DFT results

formula, space group, method, formation energy [eV/atom], lab value
K2ReCl6, P4/mnc, r2SCAN+rVV10, -1.64, "K2ReCl6 (Fm-3m): formation enthalpy -1333 kJ/mol, or -1.535 eV/atom"
NaNpCl₅, #15, r2SCAN+rVV10, -2.13, -
Ba₂Pt₄SnAs₃, #115, r2SCAN meta-GGA, -0.80, -
NiPt₆Al, #69, r2SCAN meta-GGA, -0.34, -
LiTlCuBr₄, #2, r2SCAN+U+rVV10, -0.91, -
SrPd₂Zn, #166, r2SCAN meta-GGA, -0.67, -
Y₄Ir₃Ga₁₆, #123, r2SCAN meta-GGA, -0.67, -
NbZn₁₂, #139, r2SCAN meta-GGA, -0.03, -
C₁₀H₁₄Br₂Ru, #2, r2SCAN+rVV10, -0.15, -
V₆AuGe, #200, r2SCAN meta-GGA, -0.24, -
NbV₂Se₆, #12, r2SCAN+rVV10, -0.89, -
Pd₃Pt₂Zn, #65, r2SCAN meta-GGA, -0.26, -
HfTi2Mn, Immm, r2SCAN meta-GGA, -0.06, -
BiInSe₂, #166, r2SCAN+rVV10, -0.43, -
Zr₄Rh₁₂P, #229, r2SCAN meta-GGA, -0.82, -
tetragonal Ca₃Mn₂O₇, -, r2SCAN+U, -2.67, -